Computed values

* A15 Mo3Si (Pm-3n): r2SCAN meta-GGA G$_{VRH}$ 140.9 GPa, E$_{VRH}$ 359.1 GPa, stiffness matrix element C11 497.5 GPa, stiffness matrix element C12 148.5 GPa, stiffness matrix element C44 122.1 GPa, VRH Poisson's ratio 0.274 [experimental value: Young's modulus = 304.11 GPa, C11 = 505 GPa (single crystal, nanoindentation), C44 = 130 GPa (single crystal, nanoindentation)]
* Pb5C4Ge (R3m): rev-vdW-DF2 cell volume per atom 21.4 Å3/atom
* β-bismuth fluoride: DFT (PBE) (remark: doubtful) hole conductivity effective mass (directional harmonic mean) 2.683 m_0
* LiAsSe$_2$ (Cm): DFT-LDA electron effective mass 0.07 m_0